Simulation summary

When Al$_{4}$GaBN$_{6}$ (Cm) (under an applied pressure of 9 GPa) is calculated with HSE06@PBE, the calculated direct gap E$_{g}$,dir is 5.062 eV.

When K$_{2}$CuSb (potassium copper antimonide) (Cmcm) (biaxially strained by -1% in the (001) plane) is calculated with TASK, the calculated direct gap E$_{g}$,dir is 1.957 eV.

When thallium bismuth disulfide (R-3m) is calculated with HSE06@PBE, the calculated direct gap E$_{g}$,dir is 0.885 eV. When it is measured, the band gap is 0.4 eV.

When InGaO$_{3}$ (indium gallium oxide) (R32) (-2.25% biaxial strain in (10-10), no Poisson relaxation) is calculated with PBEsol+D3(BJ), the calculated direct gap E$_{g}$,dir is 1.750 eV. In the lab, unstrained InGaO3 (β-Ga2O3 type, C2/m) shows a band gap of 3.3 eV (approximate).